Simulation summary

* (101) surface of α-cristobalite SiO₂ with 4.9 Q³ silanols/nm², band of the O-H stretch of OH bonded to Si (one mode per cell) at the reacting site after the step Hf-O-H* + ZnEt2 → Hf-O-ZnEt* + C2H6 (earlier: HfCl4 binds at O-H and loses Cl as HCl, then H2O replaces the grafted group's Cl with OH, releasing HCl (three times)), 1.6 nm² supercell: PBEsol (remark: another conformer than in r2SCAN+rVV10; the product may have lower forms) average length of the stretching bonds 0.978 Å